DFT results

crystal & case & method & remark & passivation reaction energy (negative if exothermic) exchanging atoms with H2 molecules and O2 molecules (Fermi level at mid-gap of Si) [eV] & passivation reaction energy (negative if exothermic) from H2O (Fermi level at mid-gap of Si) [eV] \\
\hline
O vacancy with added H and OH near the interface of SiO2 on Si(001) (model 3) & 1.8 Å into the amorphous SiO2 from interface 1 & DFT-HSE06 & one site in one model; a lower structure may be missing; its depth differs with its charge; not checked against measurements & -4.05 & -1.44 \\